Calculated properties

With HSE06, we obtain for CaZn2As2 (space group P-3m1) (carriers: electrons) a me* (HSE06, lightest direction) of 0.14 m₀, a me* (HSE06, heaviest direction) of 2.37 m₀, an assured electron density-of-states effective mass (HSE06) of 0.36 m₀, a HSE06 Fermi surface complexity factor for electrons of 2.7, an assured Fermi surface complexity factor for electrons from HSE06 of 2.5 and a minimum vertical separation between the two lowest conduction bands near the CBM (HSE06) of 0.53 eV.
Calculations on Ga4GeSb2Te (space group I-4) (carriers: electrons) with HSE06 yield a me* (HSE06, lightest direction) of 0.06 m₀, a me* (HSE06, heaviest direction) of 0.08 m₀, an assured electron density-of-states effective mass (HSE06) of 0.05 m₀, a HSE06 Fermi surface complexity factor for electrons of 1, an assured Fermi surface complexity factor for electrons from HSE06 of 0.9 and a minimum vertical separation between the two lowest conduction bands near the CBM (HSE06) of 0.31 eV.
With HSE06, we obtain for orthorhombic sodium tantalate (space group Pnma) (carriers: electrons) a me* (HSE06, lightest direction) of 0.40 m₀, a me* (HSE06, heaviest direction) of 0.69 m₀, an assured electron density-of-states effective mass (HSE06) of 0.65 m₀, a HSE06 Fermi surface complexity factor for electrons of 1.3, an assured Fermi surface complexity factor for electrons from HSE06 of 1.3 and a minimum vertical separation between the two lowest conduction bands near the CBM (HSE06) of 0.02 eV.
With HSE06, we obtain for CuGeAsS (space group Pca21) (carriers: electrons) a me* (HSE06, lightest direction) of 0.34 m₀, a me* (HSE06, heaviest direction) of 0.75 m₀, an assured electron density-of-states effective mass (HSE06) of 1.19 m₀, a HSE06 Fermi surface complexity factor for electrons of 4.1, an assured Fermi surface complexity factor for electrons from HSE06 of 4.1 and a minimum vertical separation between the two lowest conduction bands near the CBM (HSE06) of 0.04 eV.